DFT results

## BeGeSb2 in I-42d, #122, (001) facet, top layer half a plane of Sb, then BeGe
r2SCAN+rVV10 results
calculated surface gap: 0.17 eV

## hexagonal InGaO3, H_i center, growth conditions giving the lowest defect formation energy
r2SCAN with HSE06 band edges results
formation energy (EF = Eg/2): 0.02 eV